First-principles data

ZrTiCSe (P6_3mc, No. 186), neutral Ti-on-Zr antisite defect (Ti_Zr), 32-atom host supercell
functional: r2SCAN meta-GGA
average nearest-neighbor outward relaxation at the defect site: -0.063 Å
maximum atomic displacement in the host lattice: 0.063 Å

OsCd2C6N6 (P-31m, No. 162), neutral Cd-site vacancy (V_Cd), 30-atom host supercell
functional: r2SCAN meta-GGA
total spin moment ms of the cell: 2 μB
maximum site-projected spin moment: 0.418 μB

zinc-blende magnesium selenide, S incorporated on the Se sublattice (S_Se), site fraction 1/27
functional: evGW0@r2SCAN
theoretical largest eigenvalue gap in the neighborhood of the Fermi level: 4.385 eV
theoretical energy separation between the highest filled and lowest empty states: 4.385 eV
experiment: undoped MgSe (zincblende, F-43m): band gap 4.0 eV

Ni2Zn3Sn2 (P63/mmc), neutral Ni vacancy (8-fold site), 42-atom cell
functional: DFT-LDA
density of states within about 0.4 eV of the Fermi energy: 0.315 states/eV per atom